Zn-substituted polar orthorhombic Hf0.5Zr0.5O2 with Zn on 6.25% of cation sites and 3.12% of the O sites vacant to compensate it, stress-free, Hf15Zr15Zn2O62 SQS supercell, one configuration; PBEsol (remark: not checked against measurements); VRH bulk modulus 201 GPa; isotropic aggregate shear modulus, (GV + GR)/2 91 GPa
one Sb atom on free-standing monolayer 1T-PtSe2 with two Se vacancies, one in each face and as close as they can be, where it lands; r2SCAN+rVV10; Bader charge of Sb 0.68 e; site-projected moment of Sb (Hirshfeld scheme) 0.15 μB; net magnetic moment (spin) 1 μB; d_min(Sb–Pt) 2.61 angstrom
the gas-phase reaction WF6 + SiH3OSiOSiH3 → W(SiF(OSiH3)2)F5, second reactant: a molecular model of a twofold Si, which is a silylene; surface modeled: silica; transition-state theory with Eckart tunneling on PW6B95-D3(BJ)//ωB97X-D3(BJ) (remark: not checked against measurements); log₁₀[k∞(100 °C)/(cm³ molec⁻¹ s⁻¹)] -14.9; log₁₀[k∞(200 °C)/(cm³ molec⁻¹ s⁻¹)] -15.0; log₁₀[k∞(300 °C)/(cm³ molec⁻¹ s⁻¹)] -15.0; log₁₀[k∞(400 °C)/(cm³ molec⁻¹ s⁻¹)] -15.0
non-resonant production of the Zn⁺/I⁻ ion pair by electron impact on gaseous ZnI; CCSD(T)//ωB97X-D3(BJ) (remark: not checked against measurements); 0 K thermochemical threshold energy 7.46 eV
amorphous ternary oxide containing indium and zinc in a mole ratio of 1 to 5, H atom (neighbours Zn at 1.67 Å (which has 3 O), Zn at 1.68 Å (3 O); nearest O at 2.27 and 2.49 Å) at interstitial H (charge 0; as H on metal; nearest metals Zn at 1.7 Å, Zn at 1.7 Å, In at 2.8 Å, Zn at 3.0 Å and In at 3.0 Å); LAK on r2SCAN geometries (remark: a learned potential made the glass; the structure isn't a minimum in HSE06; this form is never the stable one in HSE06); ¹H isotropic hyperfine coupling constant 235 MHz; principal ¹H hyperfine coupling constant of least magnitude 235 MHz; principal value of A(¹H) with the second-largest magnitude 235 MHz; principal value of A(¹H) with the largest magnitude 236 MHz
gaseous RuHCl, name: chlorohydridoruthenium; binary-encounter-Bethe (BEB) theory on Hartree-Fock orbitals with an ωB97M-V threshold (remark: not checked against measurements; Hartree-Fock's electronic state may differ from DFT's; a ground state's spin is unsure); electron-impact TICS at 70 eV 8.30 Å²; electron-impact TICS at 100 eV 8.04 Å²; electron-impact TICS at 200 eV 6.42 Å²; electron-impact TICS at 500 eV 3.80 Å²; electron-impact TICS at 1000 eV 2.32 Å²
additional aluminum atom in the amorphous Ru72B28 matrix, initially placed in the largest voids and relaxed, averaged over sites; r2SCAN (remark: not checked against measurements; a learned potential made the glass); incorporation energy with respect to bulk Al -0.36 eV
V–Kr pair (neutral atoms, isolated), lowest-energy state found, with respect to the isolated atoms; scalar-relativistic CCSD(T) (remark: not checked against measurements); interaction potential at an internuclear distance of 0.4 Å 2728.5 eV; interaction potential at an internuclear distance of 0.45 Å 1918.2 eV; interaction potential at an internuclear distance of 0.5 Å 1395.2 eV; interaction potential at an internuclear distance of 0.6 Å 804.0 eV; interaction potential at an internuclear distance of 0.7 Å 494.0 eV; interaction potential at an internuclear distance of 0.8 Å 310.4 eV
3C-SiC (F-43m), interstitial Al, charge +3, no free-carrier scattering, 1e20 defects/cm³, 300 K, relaxation-time approximation; r2SCAN + T-matrix and Boltzmann transport (remark: this method missed its lab check on dopants that give free carriers; the defect's scattering is probably a little low; may not be converged in the phonon mesh); frequency at which the cumulative κL reaches 50% of its total 3.1 THz; phonon mean free path ℓ at which the normalised accumulated κ is 50% 1100 nm
an isolated pair of neutral C and Cr atoms, lowest electronic state found, classical scattering by the repulsive part of the potential, by centre-of-mass energy; scalar-relativistic CCSD(T) (remark: not checked against measurements); σm at 100 eV 1.84 Å²; σm at 300 eV 1.08 Å²; σm at 1000 eV 0.483 Å²; σm at 3000 eV 0.194 Å²
gas-phase reaction Zn(C2H5)Cl → ZnHCl + C2H4; PBE0-D3(BJ) (remark: the same calculation in ωB97M-V missed its lab check on main-group barriers); one-step enthalpy of activation, 298 K 214.8 kJ/mol; activation entropy of an individual reaction step at 298 K and 1 bar -10 J/(mol K)
amorphous ternary oxide containing indium and zinc in a mole ratio of 1 to 3, O atom (bonded to 1 In and 3 Zn; 1.91 Å from the defect) at interstitial H (charge -1; as a hydroxyl; nearest metals Zn at 2.4 Å, Zn at 2.5 Å, Zn at 2.6 Å, Zn at 2.6 Å and Zn at 2.7 Å); r2SCAN (remark: not checked against measurements; a learned potential made the glass; it may ionize in a larger cell; metals trap two of the electrons, and in HSE06 such forms are almost never as stable as charge +1; without the cell's charged background, about 0.2 eV higher per unit of positive charge; with the core hole its sign may differ); initial-state ΔBE(O 1s) vs. the O mean in the defect-free film 0.12 eV; O 1s BE shift (initial state only, same atom, defective minus pristine) 0.00 eV
c-Si, selenium on a lattice site; HSE06 (remark: unreliable, as a larger cell changes the relaxation energy greatly); average phonon energy ⟨ħω⟩ for electron trapping at a defect of charge +2 42 meV
layered hexagonal (held flat) AlN with Ca on 8.33% of the cation sites and Si on 8.33% of the cation sites, stress-free, one quasi-random Al40Ca4Si4N48 cell; LDA (remark: not checked against measurements); unit-cell edge length a 3.325 angstrom; lattice constant c 4.142 angstrom
Sn(NMe2)4 adsorbed on β-Si3N4(0001) with 6.0 OH and 6.0 NH per nm², intact molecule, surface coverage 0.67 nm^-2; r2SCAN+rVV10 (remark: the surface is metastable, as it has a lower form); shortest O-H···N hydrogen bond length, from surface H to acceptor N 1.62 angstrom; largest Δr(Sn–N) upon adsorption 0.053 angstrom; largest Δr(C–N) upon adsorption 0.022 angstrom
dissociation of adsorbed SiCl into adsorbed Cl and Si on Si-terminated tetragonal WSi2(112); r2SCAN+rVV10//rev-vdW-DF2 (remark: not checked against measurements); reaction energy E_rxn, non-interacting separate adsorbates -0.56 eV